Simulation summary

1. H-covered Si(001)-2×1, strained by −3.0% in its plane, neutral Bi atom on Si's site, 2.22 nm² cell: r²SCAN+rVV10 (remark: this method missed its lab check; a state is metallic, and so sensitive to the k-mesh) second-layer segregation energy relative to the ninth layer, negative if favourable -0.19 eV, surface segregation energy from the 9th to the 3rd atomic layer (between dimer rows), negative if favored -0.08 eV, E_seg (9th → 3rd atomic layer, beneath a dimer row), negative when favorable 0.06 eV, layer-9-to-layer-4 segregation energy at a between-row site, negative for favourable segregation -0.14 eV, energy to move the atom from the ninth to the fourth atomic layer below a dimer row, negative if favourable 0.19 eV, E_seg from layer 9 to layer 6, negative if favourable 0.01 eV